monolayer GeS in the SnS structure, unpolarized state clamped to the polar lattice, -1% equibiaxial strain; HSE06 on r²SCAN+rVV10 geometries (remark: not checked against measurements); relative energy (polar phase set to zero): 779.78 meV per 4-atom cell
1L-SnS (SnS-type), at +4% strain along the zigzag axis with the other axis held, in a form with the polar displacement turned along the zigzag axis, on the polar form's lattice; DFT-r2SCAN (remark: not checked against measurements); relative energy (polar phase set to zero): 180.22 meV per 4-atom cell
monolayer SnTe in the SnS structure, at +1% biaxial strain, in a form with the polar displacement turned along the zigzag axis, on the polar form's lattice; r²SCAN+rVV10 (remark: not checked against measurements); relative energy (polar phase set to zero): 16.50 meV per 4-atom cell
monolayer SnSe in the SnS structure, unpolarized state clamped to the polar lattice, +4% equibiaxial strain; HSE06 on r²SCAN+rVV10 geometries (remark: not checked against measurements); relative energy (polar phase set to zero): 180.12 meV per 4-atom cell